Simulation summary

low-density amorphous InGaZnO4 (4.75 g/cm³), In atom (neighbours O at 1.99, 2.15, 2.16 and 2.26 Å; H at 1.84 Å; nearest metal Ga at 3.01 Å; 1.84 Å from the defect) at an O vacancy holding one H (charge 0; as H on metal; the missing O was bonded to 2 In and 1 Zn; nearest metals In at 2.1 Å, Zn at 2.5 Å, In at 2.5 Å, Zn at 2.6 Å and Zn at 3.7 Å) | DFT-r2SCAN (remark: not checked against measurements; a learned potential made the glass; this method's Ga and In couplings were 30 to 70% too small in two measured radicals; the isotropic part lacks core polarization; this form is never the stable one in HSE06) | isotropic hyperfine constant A_iso of ¹¹⁵In 121 MHz | principal value of A(¹¹⁵In) with the smallest magnitude 115 MHz | ¹¹⁵In hyperfine interaction along the principal axis of second-strongest coupling 116 MHz | principal hyperfine parameter Aii of ¹¹⁵In (largest in magnitude) 133 MHz
amorphous In-Zn-O with In:Zn = 5:1, In atom (neighbours O at 2.03, 2.04, 2.04 and 2.08 Å; H at 2.20 Å; nearest metal Zn at 3.08 Å; 2.2 Å from the defect) at interstitial H (charge 0; as H on metal; nearest metals Zn at 1.8 Å, In at 2.2 Å, In at 2.8 Å, In at 3.0 Å and Zn at 3.1 Å) | HSE06 on r2SCAN geometries (remark: a learned potential made the glass; the structure isn't a minimum in HSE06; this method's Ga and In couplings were 30 to 70% too small in two measured radicals; the isotropic part lacks core polarization; this form is never the stable one in HSE06) | isotropic hyperfine constant A_iso of ¹¹⁵In -258 MHz | principal value of A(¹¹⁵In) with the smallest magnitude -248 MHz | ¹¹⁵In hyperfine interaction along the principal axis of second-strongest coupling -257 MHz | principal hyperfine parameter Aii of ¹¹⁵In (largest in magnitude) -269 MHz
In-Ga-Zn oxide (amorphous, 1:1:4 metal atomic ratio), In atom (neighbours O at 2.04, 2.06, 2.08 and 2.08 Å; nearest metal Zn at 3.10 Å; 4.53 Å from the defect) at an O vacancy holding one H (charge 0; as H on metal; the missing O was bonded to 1 Ga and 2 Zn; nearest metals Ga at 1.9 Å, Zn at 2.0 Å, Zn at 2.3 Å, In at 2.8 Å and Zn at 3.5 Å) | DFT-r2SCAN (remark: not checked against measurements; a learned potential made the glass; it may ionize in a larger cell; this method's Ga and In couplings were 30 to 70% too small in two measured radicals; the isotropic part lacks core polarization; this form is never the stable one in HSE06) | isotropic hyperfine constant A_iso of ¹¹⁵In 60.7 MHz | principal value of A(¹¹⁵In) with the smallest magnitude 58.9 MHz | ¹¹⁵In hyperfine interaction along the principal axis of second-strongest coupling 61.4 MHz | principal hyperfine parameter Aii of ¹¹⁵In (largest in magnitude) 61.8 MHz
amorphous In-Zn oxide (In:Zn = 1:1), metal with the most spin at an O vacancy holding one H (charge 0; with one electron trapped on metals) | HSE06 on r2SCAN geometries (remark: not checked against measurements; a learned potential made the glass; this method's Ga and In couplings were 30 to 70% too small in two measured radicals; the isotropic part lacks core polarization; such forms are almost never the stable ones; most sites may ionize in a larger cell; some sites have a separate and much higher structure than the next lower charge's) | ¹¹⁵In A_iso, averaged over the 5 sites where that atom is In 3620 MHz | isotropic ¹¹⁵In HFCC (minimum over 5 sites with In as that atom) 2131 MHz | maximum isotropic ¹¹⁵In hyperfine coupling constant among 5 sites where that atom is In 7496 MHz | 1σ spread of ¹¹⁵In A_iso over 5 sites where that metal is In 2211 MHz
amorphous In-Zn-O with In:Zn = 1:2, In atom (neighbours O at 2.05, 2.05, 2.14, 2.19 and 2.35 Å; nearest metal Zn at 2.84 Å; 4.97 Å from the defect) at an O vacancy with one H 3.9 Å away (charge 0; as H on metal; the missing O was bonded to 1 In and 3 Zn; the metals nearest to the vacant site are In at 1.9 Å, Zn at 1.9 Å, In at 2.4 Å, In at 2.6 Å and Zn at 3.2 Å) | DFT-r2SCAN (remark: not checked against measurements; a learned potential made the glass; it may ionize in a larger cell; this method's Ga and In couplings were 30 to 70% too small in two measured radicals; the isotropic part lacks core polarization; this form is never the stable one in HSE06) | isotropic hyperfine constant A_iso of ¹¹⁵In 38.7 MHz | principal value of A(¹¹⁵In) with the smallest magnitude 37.0 MHz | ¹¹⁵In hyperfine interaction along the principal axis of second-strongest coupling 37.3 MHz | principal hyperfine parameter Aii of ¹¹⁵In (largest in magnitude) 41.7 MHz
In-Ga-Zn oxide (amorphous, 1:2:1 metal atomic ratio), In atom (neighbours O at 2.05, 2.07, 2.07 and 2.14 Å; nearest metal Zn at 3.00 Å; 3.61 Å from the defect) at an O vacancy holding one H (charge 0; as H on metal; the missing O was bonded to 1 In and 2 Ga; nearest metals Ga at 1.8 Å, Ga at 2.3 Å, Ga at 3.1 Å, In at 3.4 Å and Ga at 3.5 Å) | HSE06 on r2SCAN geometries (remark: not checked against measurements; a learned potential made the glass; this method's Ga and In couplings were 30 to 70% too small in two measured radicals; the isotropic part lacks core polarization; this form is never the stable one in HSE06) | isotropic hyperfine constant A_iso of ¹¹⁵In 29.7 MHz | principal value of A(¹¹⁵In) with the smallest magnitude 29.1 MHz | ¹¹⁵In hyperfine interaction along the principal axis of second-strongest coupling 29.4 MHz | principal hyperfine parameter Aii of ¹¹⁵In (largest in magnitude) 30.7 MHz
In-Ga-Zn oxide (amorphous, 2:1:1 metal atomic ratio), In atom (neighbours O at 2.11, 2.17, 2.17, 2.18 and 2.21 Å; nearest metal Ga at 3.11 Å; 2.64 Å from the defect) at an O vacancy with one H 3.4 Å away (charge 0; as H on metal; the missing O was bonded to 3 In and 1 Zn; the metals nearest to the vacant site are Ga at 1.7 Å, In at 1.8 Å, In at 2.3 Å, Zn at 2.9 Å and In at 3.6 Å) | LAK on r2SCAN geometries (remark: not checked against measurements; a learned potential made the glass; the isotropic part lacks core polarization; this form is never the stable one in HSE06) | isotropic hyperfine constant A_iso of ¹¹⁵In 119 MHz | principal value of A(¹¹⁵In) with the smallest magnitude 114 MHz | ¹¹⁵In hyperfine interaction along the principal axis of second-strongest coupling 115 MHz | principal hyperfine parameter Aii of ¹¹⁵In (largest in magnitude) 127 MHz
amorphous In2O3, In atom (neighbours O at 2.09, 2.11, 2.21, 2.23, 2.30 and 2.42 Å; nearest metal In at 3.06 Å; 4.39 Å from the defect) at an O vacancy holding one H (charge 0; as H on metal; the missing O was bonded to 4 In; nearest metals In at 2.4 Å, In at 2.5 Å, In at 2.5 Å, In at 2.5 Å and In at 2.6 Å) | HSE06 on r2SCAN geometries (remark: not checked against measurements; a learned potential made the glass; it may ionize in a larger cell; this method's Ga and In couplings were 30 to 70% too small in two measured radicals; the isotropic part lacks core polarization; this form is never the stable one in HSE06) | isotropic hyperfine constant A_iso of ¹¹⁵In 78.8 MHz | principal value of A(¹¹⁵In) with the smallest magnitude 76.0 MHz | ¹¹⁵In hyperfine interaction along the principal axis of second-strongest coupling 76.2 MHz | principal hyperfine parameter Aii of ¹¹⁵In (largest in magnitude) 84.4 MHz